Calculated properties

orthorhombic Cd3GeS3Te (Amm2, no. 38), under biaxial strain of -4.5% in the (001) plane, other dimensions fixed by HLE17 → electron effective mass 0.35 m_e
H3Se2 (P1), at 2 GPa by B3LYP → calculated band gap 3.57 eV
rhombohedral Cr2TiZr2N5 (R3m, no. 160) by SCAN+rVV10 → magnetic moment 0.45 μB/atom
trigonal KTlZn2As2 (P-3m1, no. 164), cell parameters taken from KTlZn2P2 by HSE06 hybrid DFT → calculated band gap 0.79 eV
orthorhombic Mo2Co3Si4 (Imm2, no. 44) by r2SCAN meta-GGA → density of states within about 0.2 eV of the Fermi level 0.743 states/eV per atom
hexagonal copper(I) cyanide (P6mm, no. 183), (11-20) biaxial strain, ε = +2.4% by DFT (PBEsol) → electron effective mass 0.33 m_e
orthorhombic Sc5P4Se (Immm, no. 71) by SevenNet-l3i5 (machine-learned potential) → formation energy -1.57 eV/atom
rhombohedral niobium disulfide (R-3m, no. 166) by r2SCAN+D3(BJ) → volume 19.8 Å³/atom